Calculated properties

HfZrSi2O8 (I-4m2), +2% uniaxial strain along [001]
functional: PBE
volume per atom: 11.2 A^3/atom